Calculated properties

Compound, Functional, Smallest Al-C interatomic distance to the leaving ligand in the reactant [Å], "max. Al-C bond length, leaving ligand in reactant [Å]", Total Wiberg-Mayer bond order to the dissociating ligand, Relaxed force constant of the breaking bond [N/m], Bader charge of the leaving ligand in the reactant [e], Vertical electronic dissociation energy (unrelaxed fragments) [kJ/mol]
gas-phase reaction Al(EtCp)3 → Al(EtCp)2 + EtCp, PBE0-D3(BJ), 2.030, 3.359, 0.85, 144, -0.75, 336